zirconium titanate (ZrTiO4) [P2/c], (001) face, 12.7 Å film
functional: HSE06 hybrid DFT
E_vac − E_CBM: 3.3 eV

Ga3InN3As [Cm]
functional: PET-OMAD-S (machine-learned potential)
average volume per atom: 16 Å3/atom